Relaxed structures from a DFT study of Ni on Si's site at the threading edge (a-type) dislocation in SiC (P63mc)

They can include metastable forms and reference structures, such as a clean host or a free molecule. Learned potentials proposed many of the starting structures, and made any amorphous part.

The defect in the dipole's cell (C240NiSi239, charge +2), relaxed in r2SCAN:
480
Lattice="13.9724 -16.1839 0.0157 16.7774 16.1839 -0.0009 0 0 10.0766" pbc="T T T"
Si 3.011 -3.263 0.003
Si 11.861 -3.205 0.008
Si 14.9 -3.15 0.009
Si 18.032 -3.052 0.011
Si 24.57 -3.047 0.013
Si 9.963 -0.532 0.006
Si 12.973 -0.45 0.008
Si 16.028 -0.39 0.016
Si 23.339 -0.29 0.029
Si 7.635 2.069 0.015
Si 10.851 2.238 0.004
Si 13.934 2.309 0.005
Si 9.001 4.904 0.003
Si 12.126 4.997 0.002
Si 4.823 -0.755 0.058
Si 19.185 -0.255 0.117
C 5.969 -3.465 1.84
C 21.309 -3.202 1.849
C 7.39 -1.007 1.787
C 23.705 -0.175 1.838
C 22.611 2.494 1.843
C 19.712 2.601 1.832
C 14.828 -13.956 1.898
C 13.493 -11.269 1.895
C 16.612 -11.299 1.907
C 10.437 -11.236 1.884
C 8.996 -8.597 1.878
C 12.041 -8.605 1.889
C 15.112 -8.584 1.9
C 18.226 -8.58 1.908
C 21.328 -8.549 1.91
C 7.483 -6.014 1.868
C 10.511 -5.981 1.88
C 13.531 -5.904 1.895
C 16.615 -5.849 1.902
C 19.735 -5.77 1.911
C 22.895 -5.76 1.908
C 8.935 -3.414 1.868
C 3.04 -3.239 1.886
C 11.861 -3.228 1.897
C 14.889 -3.168 1.901
C 18.01 -3.057 1.909
C 24.602 -3.07 1.908
C 4.733 -0.619 1.929
C 1.86 -0.481 1.872
C 10.058 -0.541 1.897
C 12.986 -0.458 1.893
C 15.993 -0.395 1.902
C 26.572 -0.404 1.896
C 29.611 -0.439 1.896
C 7.471 1.953 1.905
C 4.038 2.144 1.891
C 10.777 2.211 1.896
C 13.88 2.298 1.889
C 28.521 2.258 1.888
C 16.848 2.403 1.87
C 25.531 2.351 1.875
C 5.812 4.798 1.896
C 8.96 4.855 1.904
C 12.097 4.972 1.895
C 15.154 5.04 1.885
C 24.194 5.028 1.871
C 18.148 5.116 1.872
C 21.18 5.137 1.871
C 22.721 7.648 1.871
C 10.462 7.663 1.895
C 13.559 7.7 1.888
C 16.61 7.724 1.881
C 19.651 7.696 1.874
C 21.204 10.223 1.868
C 18.183 10.341 1.88
C 12.051 10.387 1.888
C 15.139 10.38 1.885
C 16.824 13.037 1.885
C 13.764 13.064 1.889
C 19.022 -0.131 2.003
Si 13.209 -14.854 2.527
Si 11.922 -12.154 2.522
Si 15.007 -12.175 2.525
Si 10.504 -9.484 2.521
Si 13.564 -9.492 2.525
Si 16.659 -9.488 2.528
Si 19.786 -9.514 2.529
Si 9.002 -6.866 2.518
Si 5.947 -6.822 2.516
Si 12.037 -6.845 2.523
Si 15.091 -6.786 2.527
Si 18.2 -6.736 2.529
Si 21.32 -6.686 2.53
Si 7.463 -4.305 2.51
Si 4.452 -4.245 2.51
Si 10.449 -4.243 2.518
Si 13.419 -4.123 2.526
Si 16.503 -4.039 2.529
Si 26.132 -4.007 2.532
Si 19.677 -3.906 2.536
Si 22.947 -3.913 2.534
Si 5.982 -1.769 2.516
Si 8.827 -1.699 2.522
Si 3.22 -1.475 2.536
Si 11.599 -1.443 2.529
Si 14.572 -1.381 2.522
Si 17.66 -1.261 2.533
Si 24.948 -1.306 2.539
Si 28.028 -1.346 2.53
Si 5.515 1.096 2.509
Si 9.318 1.167 2.522
Si 2.333 1.274 2.511
Si 12.446 1.315 2.519
Si 15.472 1.388 2.518
Si 26.943 1.368 2.522
Si 23.996 1.512 2.519
Si 18.381 1.555 2.507
Si 21.124 1.788 2.548
Si 4.179 3.947 2.509
Si 7.402 3.86 2.512
Si 10.591 4.014 2.515
Si 13.679 4.091 2.518
Si 25.668 4.098 2.517
Si 16.691 4.166 2.514
Si 22.656 4.234 2.515
Si 19.672 4.303 2.511
Si 8.919 6.712 2.518
Si 12.032 6.777 2.519
Si 15.098 6.815 2.518
Si 18.125 6.849 2.516
Si 24.23 6.764 2.515
Si 21.18 6.851 2.517
Si 19.666 9.42 2.517
Si 10.475 9.492 2.515
Si 13.586 9.487 2.517
Si 16.642 9.478 2.518
Si 15.26 12.149 2.518
Si 18.277 12.091 2.52
Si 17.079 14.808 2.515
Ni 20.648 -0.311 3.464
C 5.977 -1.837 4.323
C 21.114 1.559 4.346
C 13.259 -14.862 4.425
C 11.94 -12.166 4.418
C 15.03 -12.182 4.424
C 10.506 -9.499 4.411
C 13.571 -9.5 4.42
C 16.67 -9.49 4.43
C 19.789 -9.523 4.437
C 8.999 -6.879 4.401
C 12.031 -6.855 4.413
C 5.942 -6.834 4.396
C 15.088 -6.794 4.426
C 18.209 -6.722 4.436
C 21.322 -6.682 4.438
C 4.449 -4.271 4.379
C 7.459 -4.327 4.384
C 10.43 -4.254 4.399
C 13.393 -4.139 4.42
C 16.486 -4.051 4.434
C 26.16 -4.013 4.435
C 22.963 -3.894 4.442
C 19.707 -3.835 4.444
C 8.781 -1.717 4.393
C 3.256 -1.509 4.408
C 11.539 -1.474 4.419
C 14.504 -1.406 4.419
C 28.073 -1.358 4.424
C 17.555 -1.311 4.42
C 24.997 -1.311 4.423
C 5.595 1.091 4.427
C 9.259 1.166 4.431
C 2.395 1.271 4.418
C 12.381 1.303 4.424
C 15.404 1.372 4.421
C 24.004 1.441 4.402
C 26.982 1.351 4.416
C 18.293 1.572 4.407
C 4.197 3.937 4.416
C 7.402 3.855 4.419
C 10.574 4.003 4.419
C 13.657 4.075 4.418
C 25.667 4.068 4.41
C 16.671 4.154 4.412
C 19.674 4.246 4.391
C 22.647 4.171 4.394
C 8.917 6.704 4.421
C 24.225 6.743 4.4
C 12.025 6.771 4.419
C 15.094 6.804 4.412
C 18.127 6.826 4.4
C 21.176 6.827 4.394
C 19.666 9.404 4.394
C 10.474 9.497 4.421
C 13.593 9.479 4.415
C 16.651 9.465 4.405
C 15.288 12.138 4.41
C 18.295 12.075 4.399
C 17.128 14.794 4.41
C 21.9 -1.104 4.454
Si 14.865 -13.963 5.05
Si 10.444 -11.255 5.043
Si 13.506 -11.278 5.044
Si 16.622 -11.304 5.045
Si 8.995 -8.612 5.039
Si 12.041 -8.617 5.043
Si 15.113 -8.593 5.045
Si 18.229 -8.577 5.049
Si 7.479 -6.036 5.036
Si 10.501 -5.995 5.041
Si 13.52 -5.92 5.045
Si 16.605 -5.858 5.049
Si 19.75 -5.746 5.049
Si 5.958 -3.518 5.035
Si 8.914 -3.446 5.042
Si 3.054 -3.27 5.031
Si 11.831 -3.252 5.044
Si 14.852 -3.183 5.048
Si 21.38 -2.938 5.043
Si 4.806 -0.672 5.008
Si 26.622 -0.416 5.047
Si 23.573 -0.3 5.015
Si 18.753 -0.099 5.038
Si 7.483 2.015 5.048
Si 4.072 2.135 5.04
Si 10.75 2.208 5.048
Si 28.555 2.246 5.046
Si 13.833 2.286 5.048
Si 25.543 2.305 5.047
Si 22.607 2.417 5.04
Si 19.707 2.52 5.046
Si 5.809 4.806 5.035
Si 8.965 4.86 5.032
Si 12.087 4.965 5.038
Si 15.139 5.032 5.041
Si 24.194 5.005 5.038
Si 18.147 5.091 5.039
Si 21.175 5.106 5.031
Si 22.715 7.632 5.036
Si 10.463 7.664 5.036
Si 13.561 7.694 5.038
Si 16.613 7.71 5.037
Si 19.65 7.681 5.034
Si 21.199 10.202 5.035
Si 18.19 10.325 5.034
Si 12.067 10.382 5.038
Si 15.154 10.37 5.037
Si 16.856 13.025 5.035
Si 13.805 13.057 5.035
Si 21.329 -8.553 5.05
Si 22.895 -5.754 5.052
Si 17.976 -3.071 5.061
Si 24.655 -3.073 5.057
Si 7.309 -1.076 5.127
Si 9.981 -0.567 5.064
Si 1.92 -0.495 5.056
Si 12.906 -0.472 5.053
Si 15.877 -0.391 5.059
Si 29.666 -0.45 5.053
Si 16.785 2.403 5.062
C 14.862 -13.963 6.942
C 13.501 -11.268 6.933
C 16.621 -11.303 6.939
C 10.439 -11.244 6.926
C 9.002 -8.582 6.917
C 12.04 -8.597 6.928
C 15.114 -8.585 6.938
C 18.231 -8.579 6.946
C 21.33 -8.55 6.948
C 7.484 -6.001 6.909
C 10.499 -5.954 6.92
C 13.522 -5.899 6.934
C 16.613 -5.85 6.945
C 19.747 -5.744 6.946
C 22.878 -5.729 6.949
C 5.952 -3.499 6.892
C 8.884 -3.362 6.902
C 3.046 -3.272 6.901
C 11.821 -3.223 6.927
C 14.863 -3.167 6.937
C 21.303 -2.848 6.948
C 5.146 -0.778 6.875
C 6.784 -0.811 6.89
C 9.815 -0.555 6.935
C 2.043 -0.503 6.938
C 12.875 -0.468 6.938
C 15.912 -0.41 6.94
C 26.61 -0.416 6.935
C 29.687 -0.448 6.94
C 18.943 -0.307 6.875
C 23.56 -0.33 6.904
C 4.094 2.123 6.936
C 7.58 2.084 6.939
C 10.792 2.226 6.942
C 13.872 2.294 6.938
C 25.524 2.309 6.927
C 28.544 2.251 6.933
C 16.86 2.363 6.943
C 22.626 2.534 6.892
C 19.744 2.569 6.901
C 5.826 4.794 6.935
C 8.989 4.895 6.927
C 12.105 4.985 6.93
C 15.161 5.034 6.928
C 18.159 5.115 6.913
C 24.201 5.051 6.913
C 21.18 5.17 6.895
C 10.465 7.683 6.931
C 13.564 7.706 6.928
C 16.614 7.727 6.919
C 19.646 7.71 6.909
C 22.721 7.669 6.909
C 21.196 10.225 6.907
C 18.184 10.342 6.913
C 12.052 10.399 6.932
C 15.146 10.387 6.923
C 16.851 13.037 6.918
C 13.781 13.068 6.924
C 18.001 -3.07 6.954
C 24.598 -3.059 6.951
Si 7.353 -2.572 7.545
Si 4.584 -2.486 7.541
Si 22.334 0.841 7.55
Si 21.195 3.479 7.544
Si 16.508 -13.101 7.572
Si 13.354 -13.044 7.566
Si 11.989 -10.366 7.562
Si 15.076 -10.385 7.565
Si 18.222 -10.431 7.569
Si 8.962 -10.315 7.559
Si 7.487 -7.716 7.556
Si 10.522 -7.709 7.56
Si 13.566 -7.69 7.564
Si 16.659 -7.671 7.568
Si 19.772 -7.616 7.569
Si 22.873 -7.588 7.572
Si 5.956 -5.185 7.554
Si 8.968 -5.109 7.559
Si 11.97 -5.01 7.562
Si 15.024 -4.968 7.566
Si 18.13 -4.889 7.569
Si 24.488 -4.862 7.571
Si 21.305 -4.78 7.562
Si 10.256 -2.337 7.56
Si 13.262 -2.26 7.564
Si 16.328 -2.201 7.57
Si 26.26 -2.188 7.57
Si 19.502 -2.058 7.563
Si 23.076 -2.073 7.57
Si 3.756 0.347 7.564
Si 8.11 0.337 7.568
Si 0.564 0.451 7.559
Si 11.242 0.45 7.571
Si 14.295 0.516 7.575
Si 25.174 0.547 7.562
Si 28.218 0.484 7.569
Si 17.298 0.599 7.584
Si 20.111 0.887 7.561
Si 5.83 2.928 7.571
Si 9.121 3.09 7.563
Si 12.276 3.195 7.566
Si 27.079 3.179 7.564
Si 15.314 3.262 7.572
Si 24.131 3.324 7.552
Si 18.249 3.389 7.559
Si 7.384 5.772 7.556
Si 10.516 5.861 7.557
Si 13.611 5.921 7.56
Si 16.64 5.977 7.557
Si 19.657 5.996 7.555
Si 22.713 5.957 7.555
Si 21.187 8.512 7.554
Si 12.018 8.599 7.557
Si 15.096 8.616 7.556
Si 18.142 8.597 7.554
Si 19.728 11.165 7.552
Si 13.634 11.288 7.555
Si 16.704 11.267 7.554
Si 18.425 13.907 7.553
Si 15.383 13.963 7.553
C 8.952 -10.308 9.44
C 7.49 -7.699 9.435
C 10.523 -7.7 9.446
C 5.961 -5.153 9.426
C 8.985 -5.091 9.439
C 4.529 -2.466 9.43
C 7.41 -2.541 9.398
C 3.573 0.377 9.434
C 8.305 0.367 9.421
C 20.414 0.889 9.447
C 22.043 0.859 9.439
C 27.042 3.192 9.446
C 24.101 3.329 9.423
C 18.291 3.394 9.422
C 21.202 3.529 9.408
C 16.652 5.983 9.442
C 19.661 6.014 9.433
C 22.718 5.976 9.431
C 21.192 8.526 9.435
C 15.093 8.623 9.449
C 18.138 8.607 9.442
C 19.717 11.175 9.443
C 16.687 11.278 9.447
C 18.377 13.921 9.445
C 15.334 13.972 9.449
C 14.44 -15.72 9.458
C 16.479 -13.092 9.472
C 13.317 -13.033 9.46
C 11.977 -10.357 9.453
C 15.067 -10.377 9.465
C 18.224 -10.435 9.475
C 13.567 -7.677 9.46
C 16.664 -7.665 9.469
C 19.771 -7.607 9.474
C 22.872 -7.583 9.475
C 11.985 -4.99 9.457
C 15.042 -4.952 9.464
C 18.146 -4.875 9.472
C 24.471 -4.854 9.471
C 21.305 -4.782 9.466
C 10.303 -2.31 9.452
C 13.313 -2.24 9.46
C 16.384 -2.184 9.469
C 26.206 -2.181 9.47
C 23.012 -2.077 9.486
C 19.568 -2.047 9.496
C 11.352 0.471 9.453
C 14.398 0.532 9.462
C 28.134 0.494 9.459
C 17.465 0.602 9.474
C 25.047 0.561 9.454
C 5.834 2.878 9.471
C 9.147 3.095 9.474
C 12.317 3.208 9.461
C 15.361 3.276 9.451
C 7.384 5.771 9.463
C 10.523 5.867 9.463
C 13.623 5.93 9.454
C 12.014 8.605 9.456
C 13.614 11.297 9.451
Si 22.576 2.54 10.049
Si 19.812 2.577 10.048
Si 14.807 -13.956 10.085
Si 13.481 -11.26 10.083
Si 16.602 -11.295 10.087
Si 10.422 -11.232 10.077
Si 8.997 -8.573 10.076
Si 12.036 -8.59 10.079
Si 15.109 -8.576 10.084
Si 18.228 -8.576 10.086
Si 21.329 -8.544 10.088
Si 7.485 -5.981 10.072
Si 10.509 -5.949 10.076
Si 13.534 -5.887 10.082
Si 16.621 -5.839 10.084
Si 19.744 -5.752 10.086
Si 22.88 -5.736 10.085
Si 5.955 -3.44 10.051
Si 8.917 -3.352 10.068
Si 21.297 -2.904 10.077
Si 7.121 -0.836 10.075
Si 1.908 -0.492 10.064
Si 26.512 -0.401 10.086
Si 29.602 -0.438 10.086
Si 4.03 2.124 10.072
Si 25.477 2.327 10.071
Si 28.494 2.261 10.08
Si 16.929 2.382 10.072
Si 5.824 4.794 10.072
Si 15.182 5.049 10.076
Si 18.179 5.125 10.071
Si 24.188 5.057 10.069
Si 21.185 5.196 10.074
Si 10.471 7.687 10.075
Si 13.568 7.716 10.075
Si 16.617 7.735 10.074
Si 19.649 7.727 10.074
Si 22.726 7.683 10.072
Si 21.199 10.245 10.071
Si 18.173 10.349 10.074
Si 12.043 10.407 10.072
Si 15.134 10.395 10.074
Si 16.812 13.047 10.075
Si 13.746 13.079 10.074

The defect in the dipole's cell (C240NiSi239, charge +2, net moment 2 μB), relaxed in r2SCAN:
480
Lattice="13.9724 -16.1839 0.0157 16.7774 16.1839 -0.0009 0 0 10.0766" pbc="T T T"
Si 21.318 -2.894 0.025
Si 4.814 -0.772 0.048
Si 19.139 -0.27 0.019
Si 23.343 -0.295 0.043
Si 4.057 2.118 0.008
Si 7.642 2.111 0.018
Si 21.19 5.183 0.008
Si 7.104 -0.803 0.072
C 5.96 -3.486 1.847
C 18.788 -0.124 1.83
C 14.86 -13.968 1.899
C 13.505 -11.277 1.897
C 16.635 -11.31 1.907
C 10.441 -11.25 1.888
C 9.002 -8.602 1.882
C 12.041 -8.607 1.892
C 15.118 -8.59 1.899
C 18.233 -8.563 1.906
C 21.332 -8.531 1.909
C 7.482 -6.025 1.875
C 10.5 -5.97 1.886
C 13.524 -5.907 1.894
C 16.61 -5.849 1.898
C 19.749 -5.73 1.91
C 22.896 -5.742 1.906
C 8.898 -3.376 1.882
C 3.033 -3.273 1.886
C 11.835 -3.226 1.894
C 14.868 -3.167 1.897
C 17.997 -3.066 1.903
C 24.612 -3.07 1.903
C 21.354 -2.97 1.921
C 4.723 -0.665 1.915
C 7.274 -0.743 1.915
C 1.885 -0.489 1.866
C 9.964 -0.529 1.873
C 12.921 -0.451 1.884
C 15.935 -0.39 1.889
C 26.56 -0.41 1.896
C 29.623 -0.444 1.894
C 23.513 -0.255 1.917
C 4.118 2.102 1.898
C 7.503 2.065 1.904
C 10.769 2.219 1.893
C 28.533 2.249 1.89
C 13.869 2.299 1.884
C 25.525 2.322 1.879
C 16.836 2.405 1.867
C 19.747 2.537 1.856
C 22.62 2.492 1.854
C 5.822 4.823 1.893
C 8.976 4.894 1.9
C 12.1 4.979 1.891
C 15.154 5.038 1.883
C 24.204 5.023 1.877
C 18.163 5.091 1.877
C 21.185 5.119 1.88
C 22.725 7.634 1.877
C 10.469 7.681 1.892
C 13.563 7.701 1.887
C 16.616 7.709 1.883
C 19.654 7.68 1.879
C 21.203 10.202 1.873
C 18.182 10.322 1.882
C 12.057 10.392 1.887
C 15.143 10.374 1.884
C 16.829 13.027 1.885
C 13.772 13.061 1.886
Si 13.228 -14.859 2.526
Si 11.932 -12.163 2.524
Si 15.027 -12.183 2.524
Si 10.507 -9.495 2.524
Si 13.569 -9.497 2.526
Si 16.672 -9.491 2.526
Si 19.79 -9.499 2.526
Si 9.001 -6.872 2.524
Si 5.947 -6.837 2.523
Si 12.028 -6.844 2.525
Si 15.089 -6.791 2.525
Si 18.209 -6.714 2.526
Si 21.326 -6.668 2.527
Si 4.449 -4.272 2.518
Si 7.452 -4.321 2.519
Si 10.415 -4.228 2.524
Si 13.398 -4.127 2.524
Si 16.492 -4.05 2.524
Si 26.137 -4.002 2.53
Si 19.718 -3.852 2.533
Si 22.944 -3.893 2.529
Si 5.983 -1.818 2.535
Si 8.699 -1.66 2.538
Si 3.218 -1.529 2.541
Si 11.534 -1.455 2.524
Si 14.519 -1.388 2.516
Si 28.024 -1.35 2.528
Si 17.595 -1.304 2.512
Si 24.921 -1.297 2.528
Si 5.723 1.006 2.473
Si 9.272 1.204 2.507
Si 2.388 1.265 2.506
Si 12.422 1.329 2.514
Si 15.453 1.395 2.511
Si 26.947 1.359 2.523
Si 23.977 1.473 2.518
Si 18.367 1.558 2.493
Si 4.216 3.923 2.502
Si 7.42 3.909 2.501
Si 10.59 4.029 2.511
Si 13.676 4.095 2.515
Si 25.668 4.079 2.52
Si 16.691 4.167 2.511
Si 22.668 4.222 2.524
Si 19.69 4.265 2.523
Si 8.929 6.734 2.515
Si 12.033 6.786 2.517
Si 15.099 6.813 2.517
Si 18.132 6.831 2.519
Si 21.182 6.834 2.523
Si 24.238 6.756 2.522
Si 19.666 9.402 2.521
Si 10.477 9.507 2.514
Si 13.587 9.488 2.516
Si 16.643 9.465 2.519
Si 15.262 12.143 2.517
Si 18.272 12.068 2.522
Si 17.087 14.794 2.517
Ni 21.744 -1.027 2.558
Si 21.175 1.694 2.595
C 5.956 -1.875 4.332
C 13.275 -14.867 4.425
C 11.951 -12.171 4.419
C 15.044 -12.188 4.423
C 10.511 -9.504 4.415
C 13.576 -9.503 4.421
C 16.679 -9.494 4.428
C 19.793 -9.515 4.434
C 9.001 -6.879 4.406
C 12.025 -6.853 4.415
C 5.944 -6.842 4.402
C 15.085 -6.796 4.425
C 18.21 -6.715 4.434
C 21.324 -6.677 4.436
C 4.445 -4.29 4.387
C 7.452 -4.336 4.391
C 10.406 -4.242 4.404
C 13.377 -4.137 4.418
C 16.476 -4.05 4.429
C 26.165 -4.012 4.432
C 22.973 -3.922 4.441
C 19.712 -3.833 4.442
C 8.728 -1.696 4.399
C 3.247 -1.534 4.404
C 11.499 -1.468 4.411
C 14.472 -1.406 4.41
C 28.078 -1.36 4.422
C 17.556 -1.323 4.396
C 25.002 -1.309 4.417
C 21.947 -1.217 4.356
C 5.677 1.049 4.417
C 9.252 1.184 4.422
C 2.423 1.257 4.416
C 12.374 1.311 4.418
C 26.993 1.347 4.418
C 15.401 1.379 4.414
C 24.006 1.438 4.406
C 18.312 1.554 4.399
C 21.155 1.704 4.374
C 4.221 3.924 4.411
C 7.413 3.876 4.415
C 10.576 4.013 4.415
C 13.657 4.077 4.414
C 25.676 4.062 4.415
C 16.675 4.152 4.409
C 22.676 4.207 4.402
C 19.668 4.253 4.401
C 8.922 6.718 4.418
C 12.028 6.773 4.416
C 15.095 6.8 4.411
C 18.125 6.824 4.403
C 21.179 6.824 4.4
C 24.239 6.751 4.406
C 19.664 9.393 4.398
C 10.481 9.496 4.42
C 13.596 9.478 4.414
C 16.649 9.458 4.406
C 15.29 12.134 4.409
C 18.292 12.061 4.399
C 17.134 14.785 4.408
Si 14.886 -13.97 5.048
Si 10.452 -11.262 5.045
Si 13.517 -11.284 5.044
Si 16.639 -11.314 5.041
Si 9.004 -8.611 5.044
Si 12.043 -8.619 5.044
Si 15.117 -8.598 5.044
Si 18.234 -8.573 5.046
Si 21.332 -8.543 5.047
Si 7.479 -6.043 5.044
Si 10.494 -5.987 5.044
Si 13.514 -5.922 5.044
Si 16.601 -5.86 5.047
Si 22.903 -5.756 5.049
Si 19.755 -5.74 5.045
Si 3.049 -3.293 5.037
Si 11.81 -3.247 5.044
Si 14.837 -3.186 5.044
Si 24.655 -3.074 5.05
Si 21.398 -2.95 5.037
Si 4.79 -0.694 5.006
Si 12.87 -0.465 5.046
Si 26.622 -0.421 5.044
Si 23.562 -0.309 5.001
Si 7.502 2.033 5.042
Si 4.112 2.116 5.027
Si 10.743 2.218 5.04
Si 28.566 2.24 5.047
Si 13.824 2.293 5.043
Si 25.548 2.296 5.049
Si 5.821 4.813 5.032
Si 8.968 4.876 5.028
Si 12.087 4.972 5.035
Si 15.139 5.032 5.04
Si 24.213 5.017 5.045
Si 18.149 5.093 5.043
Si 21.184 5.104 5.036
Si 22.721 7.624 5.041
Si 10.468 7.67 5.034
Si 13.563 7.694 5.037
Si 16.614 7.706 5.038
Si 19.652 7.672 5.039
Si 21.198 10.187 5.041
Si 18.189 10.314 5.037
Si 12.07 10.384 5.036
Si 15.155 10.367 5.036
Si 16.856 13.017 5.036
Si 13.807 13.055 5.033
Si 5.952 -3.535 5.054
Si 8.886 -3.426 5.052
Si 17.982 -3.087 5.052
Si 7.25 -0.986 5.098
Si 9.941 -0.552 5.061
Si 1.923 -0.501 5.055
Si 29.671 -0.453 5.051
Si 15.829 -0.379 5.05
Si 18.605 -0.082 5.12
Si 16.786 2.408 5.055
Si 19.723 2.531 5.057
Si 22.641 2.466 5.05
C 14.875 -13.967 6.941
C 13.51 -11.272 6.933
C 16.632 -11.306 6.936
C 10.446 -11.249 6.93
C 9.007 -8.583 6.923
C 12.042 -8.598 6.93
C 15.117 -8.587 6.937
C 18.235 -8.572 6.944
C 21.333 -8.541 6.946
C 7.484 -6.004 6.917
C 10.493 -5.949 6.925
C 13.518 -5.898 6.933
C 16.609 -5.848 6.942
C 19.749 -5.736 6.945
C 22.879 -5.726 6.95
C 5.952 -3.503 6.909
C 8.866 -3.352 6.913
C 3.042 -3.284 6.903
C 11.807 -3.219 6.925
C 14.851 -3.164 6.932
C 17.993 -3.071 6.943
C 24.601 -3.059 6.946
C 21.305 -2.848 6.943
C 5.13 -0.785 6.874
C 6.764 -0.806 6.892
C 2.045 -0.51 6.935
C 9.792 -0.546 6.935
C 12.852 -0.464 6.93
C 29.69 -0.452 6.938
C 15.889 -0.408 6.927
C 26.61 -0.419 6.934
C 18.928 -0.31 6.892
C 23.551 -0.336 6.892
C 4.114 2.117 6.926
C 7.583 2.097 6.935
C 10.788 2.234 6.934
C 28.553 2.246 6.935
C 13.867 2.297 6.932
C 25.53 2.303 6.932
C 16.858 2.37 6.932
C 22.637 2.541 6.905
C 19.74 2.571 6.909
C 5.832 4.803 6.932
C 8.993 4.908 6.923
C 12.106 4.99 6.927
C 15.162 5.035 6.926
C 18.16 5.111 6.919
C 24.212 5.05 6.921
C 21.184 5.165 6.902
C 10.469 7.69 6.929
C 13.567 7.707 6.926
C 16.616 7.722 6.92
C 19.649 7.703 6.913
C 22.725 7.663 6.916
C 21.198 10.216 6.913
C 18.184 10.333 6.915
C 12.056 10.401 6.929
C 15.149 10.384 6.923
C 16.852 13.03 6.918
C 13.785 13.066 6.922
Si 4.577 -2.497 7.542
Si 22.338 0.841 7.542
Si 20.117 0.89 7.544
Si 16.525 -13.106 7.569
Si 13.365 -13.048 7.567
Si 11.996 -10.37 7.565
Si 15.085 -10.389 7.565
Si 18.229 -10.426 7.567
Si 8.971 -10.318 7.565
Si 7.491 -7.721 7.563
Si 10.523 -7.707 7.564
Si 13.567 -7.692 7.564
Si 16.66 -7.671 7.566
Si 19.776 -7.608 7.567
Si 22.876 -7.58 7.571
Si 5.957 -5.19 7.564
Si 8.961 -5.102 7.566
Si 11.964 -5.008 7.562
Si 15.018 -4.968 7.563
Si 18.128 -4.891 7.565
Si 24.491 -4.859 7.568
Si 21.309 -4.771 7.566
Si 7.339 -2.548 7.563
Si 10.24 -2.33 7.56
Si 13.246 -2.256 7.56
Si 16.318 -2.203 7.562
Si 26.262 -2.191 7.567
Si 19.507 -2.081 7.553
Si 23.079 -2.075 7.566
Si 3.756 0.345 7.562
Si 8.081 0.347 7.578
Si 0.567 0.447 7.557
Si 11.218 0.459 7.564
Si 14.268 0.521 7.567
Si 25.17 0.539 7.562
Si 28.22 0.48 7.568
Si 17.259 0.616 7.575
Si 5.839 2.936 7.568
Si 9.121 3.103 7.558
Si 12.27 3.202 7.561
Si 27.086 3.173 7.567
Si 15.307 3.266 7.566
Si 24.141 3.323 7.564
Si 18.252 3.388 7.567
Si 21.2 3.475 7.554
Si 7.388 5.783 7.553
Si 10.518 5.871 7.555
Si 13.611 5.924 7.558
Si 16.642 5.974 7.56
Si 19.662 5.989 7.561
Si 22.72 5.95 7.562
Si 21.191 8.503 7.56
Si 12.021 8.603 7.555
Si 15.099 8.614 7.557
Si 18.144 8.589 7.557
Si 19.729 11.153 7.556
Si 13.637 11.287 7.554
Si 16.706 11.261 7.555
Si 18.425 13.9 7.552
Si 15.385 13.959 7.552
C 8.958 -10.313 9.446
C 7.493 -7.704 9.442
C 5.962 -5.157 9.435
C 8.977 -5.081 9.449
C 4.524 -2.48 9.427
C 7.397 -2.507 9.43
C 3.574 0.373 9.431
C 8.279 0.384 9.433
C 0.474 0.459 9.442
C 11.328 0.479 9.447
C 17.421 0.608 9.444
C 22.039 0.847 9.433
C 20.407 0.878 9.432
C 15.355 3.275 9.446
C 24.105 3.322 9.433
C 18.296 3.381 9.433
C 21.202 3.517 9.42
C 16.657 5.974 9.445
C 19.666 6.003 9.439
C 22.722 5.965 9.438
C 21.196 8.516 9.44
C 15.099 8.619 9.449
C 18.142 8.596 9.444
C 19.718 11.162 9.445
C 13.62 11.295 9.45
C 16.692 11.271 9.448
C 18.38 13.913 9.444
C 15.339 13.968 9.447
C 16.501 -13.098 9.472
C 13.33 -13.039 9.461
C 11.983 -10.361 9.456
C 15.076 -10.381 9.466
C 18.231 -10.426 9.473
C 10.524 -7.697 9.451
C 13.569 -7.679 9.46
C 16.664 -7.662 9.467
C 19.775 -7.595 9.473
C 22.876 -7.574 9.474
C 11.979 -4.986 9.457
C 15.036 -4.95 9.461
C 18.141 -4.872 9.467
C 24.476 -4.852 9.468
C 21.308 -4.764 9.474
C 10.289 -2.301 9.451
C 13.297 -2.236 9.457
C 16.37 -2.181 9.463
C 26.213 -2.184 9.466
C 19.557 -2.058 9.476
C 23.022 -2.078 9.477
C 14.371 0.533 9.454
C 28.138 0.489 9.46
C 25.038 0.55 9.46
C 5.846 2.891 9.466
C 9.154 3.115 9.465
C 12.313 3.213 9.457
C 27.048 3.185 9.45
C 7.39 5.785 9.46
C 10.53 5.88 9.458
C 13.627 5.932 9.451
C 12.02 8.61 9.453
Si 14.825 -13.96 10.085
Si 13.49 -11.264 10.084
Si 16.616 -11.298 10.087
Si 10.428 -11.239 10.081
Si 9.001 -8.578 10.081
Si 12.038 -8.592 10.082
Si 15.113 -8.58 10.083
Si 18.233 -8.567 10.084
Si 21.334 -8.531 10.087
Si 7.485 -5.986 10.079
Si 10.502 -5.944 10.081
Si 13.528 -5.888 10.081
Si 16.618 -5.839 10.08
Si 19.749 -5.738 10.087
Si 22.884 -5.727 10.086
Si 5.953 -3.442 10.057
Si 3.009 -3.277 10.078
Si 8.9 -3.337 10.078
Si 11.843 -3.201 10.08
Si 14.884 -3.15 10.079
Si 18.023 -3.056 10.079
Si 24.577 -3.048 10.087
Si 1.917 -0.496 10.057
Si 9.925 -0.518 10.063
Si 12.938 -0.446 10.073
Si 15.994 -0.392 10.077
Si 26.512 -0.406 10.087
Si 29.608 -0.442 10.083
Si 10.84 2.25 10.077
Si 13.922 2.313 10.075
Si 25.479 2.317 10.078
Si 28.503 2.255 10.082
Si 16.919 2.386 10.067
Si 22.578 2.528 10.064
Si 19.819 2.555 10.063
Si 5.832 4.807 10.07
Si 9.008 4.924 10.077
Si 12.126 5.004 10.076
Si 15.182 5.05 10.075
Si 24.195 5.049 10.078
Si 18.186 5.115 10.077
Si 10.476 7.699 10.073
Si 13.571 7.718 10.074
Si 16.62 7.727 10.076
Si 19.653 7.716 10.079
Si 22.73 7.673 10.079
Si 21.202 10.235 10.077
Si 18.174 10.337 10.077
Si 12.048 10.41 10.071
Si 15.137 10.391 10.074
Si 16.815 13.042 10.074
Si 13.751 13.077 10.072
